- monoclinic manganese palladium oxide MnPdO₄ [#14]: PBEsol+U, on the structure from r²SCAN electronic part of the relative permittivity (εel) 21.56
- monoclinic Ga₂Si₂O₇ [#14]: DFT-HSE06 electronic part of the relative permittivity (εel) 2.93, minimum optical phonon frequency at q = 0 101 1/cm, highest zone-centre vibrational frequency including the LO shift 1236 1/cm
- monoclinic BiTeO₄ [#9]: DFT-r2SCAN electronic part of the relative permittivity (εel) 5.34
- monoclinic yttrium scandium oxide Y₇ScO₁₂ [#15]: r²SCAN0 electronic part of the relative permittivity (εel) 3.46, minimum optical phonon frequency at q = 0 115 1/cm, highest zone-centre vibrational frequency including the LO shift 652 1/cm
- clinopyroxene MgGeO₃: DFT-r2SCAN electronic part of the relative permittivity (εel) 3.17, minimum optical phonon frequency at q = 0 120 1/cm, highest zone-centre vibrational frequency including the LO shift 900 1/cm, mean wavenumber of the polar vibrational modes 334 1/cm
- orthorhombic BaGa₂O₃S [#44]: r²SCANh electronic part of the relative permittivity (εel) 3.63, minimum optical phonon frequency at q = 0 68 1/cm, highest zone-centre vibrational frequency including the LO shift 827 1/cm
- cubic antiperovskite Ca₃BiN: r²SCANh electronic part of the relative permittivity (εel) 8.85, minimum optical phonon frequency at q = 0 105 1/cm, highest zone-centre vibrational frequency including the LO shift 419 1/cm
- orthorhombic Sc₂GeS₄ [#62]: DFT-HSE06 electronic part of the relative permittivity (εel) 7.65, minimum optical phonon frequency at q = 0 -30 1/cm, highest zone-centre vibrational frequency including the LO shift 395 1/cm
- orthorhombic yttrium cobalt oxide Y₃CoO₆ [#36]: HSE06, on the structure from r²SCAN electronic part of the relative permittivity (εel) 4.08
- triclinic La₄As₂O₉ [#1]: r²SCANh electronic part of the relative permittivity (εel) 3.29, minimum optical phonon frequency at q = 0 71 1/cm, highest zone-centre vibrational frequency including the LO shift 781 1/cm
- orthorhombic radium barium dysprosium oxide RaBaDy₄O₈ [#26]: PBE0 electronic part of the relative permittivity (εel) 3.86
- orthorhombic Al₃BN₄ [#31]: DFT-r2SCAN electronic part of the relative permittivity (εel) 4.40, minimum optical phonon frequency at q = 0 251 1/cm, highest zone-centre vibrational frequency including the LO shift 1012 1/cm